DFT results

At the r2SCAN-L level, a neutral Pd-on-Pt antisite (3-fold site) in Pt2Pd4GeSi2 (space group P1) (27-atom cell) shows a density of states within about 0.4 eV of the Fermi level of 0.226 states/eV per atom. At the BEEF-vdW level, the neutral S_Mo defect (site 2 of 2) in vanadium molybdenum niobium sulfide VMo2NbS8 (space group Cm, #8) (24-atom simulation cell) shows a density of states within about 0.4 eV of the Fermi level of 0.439 states/eV per atom. At the GGA-PBEsol level, the magnesium nickel silicide MgNi2Si2 (space group I4/mmm, #139) shows a density of states within about 0.4 eV of the Fermi level of 0.478 states/eV per atom. At the GAM level, the neutral Va_Ta defect (8-fold site) in TaRu2RhAl2 intermetallic (space group P4mm, #99) (48-atom simulation cell) shows a density of states within about 0.4 eV of the Fermi level of 0.701 states/eV per atom. At the vdW-DF3-opt2 level, Au6Cu5In intermetallic (space group P2/m, #10) shows a density of states within about 0.4 eV of the Fermi level of 0.300 states/eV per atom. At the HSE12s level, V2W3C2N3 (space group P3m1, #156) shows a density of states within about 0.4 eV of the Fermi level of 0.159 states/eV per atom. According to GGA-PBEsol, the Sn_Al defect in CaScAu4Al2 intermetallic (space group R-3m, #166) (1/8 substitution) has a density of states within about 0.4 eV of the Fermi level of 0.396 states/eV per atom. At the r2SCAN+rVV10 level, a neutral Sb vacancy (next to 1 Co and 3 Fe) in Ti2FeCoSb2 (space group R3m) (24-atom cell) shows a density of states within about 0.4 eV of the Fermi level of 0.284 states/eV per atom. According to r2SCAN meta-GGA, the Te_In defect in InBi intermetallic (space group P4/nmm, #129) (1/16 substitution) has a density of states within about 0.4 eV of the Fermi level of 0.300 states/eV per atom. At the GGA-PBEsol level, a neutral C vacancy (site 3 of 4) in Hf2ZrC3 (space group P-3m1) (36-atom cell) shows a density of states within about 0.4 eV of the Fermi level of 0.158 states/eV per atom. According to GGA-PBEsol, the neutral Va_Se defect (next to 2 In and 1 Sn) in indium tin selenide InSnSe3 (space group P-1, #2) (30-atom simulation cell) (remark: doubtful: the average over energy may be far from the value at the Fermi level itself, and can even change the other way) has a density of states within about 0.4 eV of the Fermi level of 0.198 states/eV per atom. According to HSE06 hybrid DFT, a neutral Si-on-Cu antisite in La2CuZnSi2 (space group P-6m2) (24-atom cell) has a density of states within about 0.4 eV of the Fermi level of 0.452 states/eV per atom. According to HSE06 hybrid DFT, the Co_Ag defect in silver iridium fluoride Ag2IrF6 (space group P-31m, #162) (1/6 substitution) has a density of states within about 0.4 eV of the Fermi level of 0.149 states/eV per atom, a spin polarisation near the Fermi level of -100 %, a net spin moment of the cell of 5 μB and a largest spin moment on one atom of 2.759 μB. At the GGA-PBEsol level, Nb4CoAg2 (space group Cmmm) shows a density of states within about 0.4 eV of the Fermi level of 1.029 states/eV per atom, a shear modulus (Hill average) of 85.55 GPa, a Young's modulus (Hill average) of 223.3 GPa, a highest zone-centre vibration of the computed cell of 322.8 cm⁻¹, an energy of mixing from Nb4Co3 and Nb4Ag3 in the P6/mmm structure of 67.35 meV/atom and a Poisson's ratio (Hill average) of 0.305. According to r2SCAN meta-GGA, the Ni_Pt defect in platinum silicide Pt2Si3 (space group P6_3/mmc, #194) (1/16 substitution) has a density of states within about 0.4 eV of the Fermi level of 0.261 states/eV per atom. According to r2SCAN meta-GGA, IrNi2InB (space group P2/m) has a density of states within about 0.4 eV of the Fermi level of 0.445 states/eV per atom. According to GGA-PBEsol, Ag substituting for Au (next to 10 Au and 2 Ni) in NiAu7 (space group Fm-3m) (1 in 28) (remark: doubtful) has a density of states within about 0.4 eV of the Fermi level of 0.486 states/eV per atom. At the r2SCAN meta-GGA level, the Cu_Ni defect in MnNi2Al4 intermetallic (space group R-3m, #166) (1/8 substitution) shows a density of states within about 0.4 eV of the Fermi level of 0.437 states/eV per atom, a spin polarisation near the Fermi level of -31.32 %, a net spin moment of the cell of 10.19 μB and a largest spin moment on one atom of 2.917 μB. According to r2SCAN+rVV10, the Zn_Au defect in LaAuCuGa2 intermetallic (space group Cmme, #67) (1/6 substitution) has a density of states within about 0.4 eV of the Fermi level of 0.488 states/eV per atom. According to DFT-LDA, a neutral Ta vacancy in TaSn3S2Se6 (space group P3m1) (48-atom cell) has a density of states within about 0.4 eV of the Fermi level of 0.252 states/eV per atom. At the GGA-PBEsol level, the Sb_Sn defect (next to 4 Ag, 2 Cu and 8 Ni) in Ni8AgCu3Sn4 intermetallic (space group P4/mmm, #123) (1/8 substitution) shows a density of states within about 0.4 eV of the Fermi level of 0.554 states/eV per atom. According to HSE06 hybrid DFT, the neutral Ta_Ir defect in Zr2Ta3Ir intermetallic (space group P6_3/mmc, #194) (36-atom simulation cell) (remark: doubtful: the average over energy may be far from the value at the Fermi level itself, and can even change the other way) has a density of states within about 0.4 eV of the Fermi level of 0.490 states/eV per atom. According to r2SCAN meta-GGA, Sc3HfCo4 intermetallic (space group Pmmm, #47) has a density of states within about 0.4 eV of the Fermi level of 0.392 states/eV per atom, a spin polarisation near the Fermi level of 25.81 % and a largest spin moment on one atom of 1.112 μB. At the DFT-LDA level, the scandium platinum germanide Sc2Pt5Ge (space group Pbam, #55) shows a density of states within about 0.4 eV of the Fermi level of 0.578 states/eV per atom.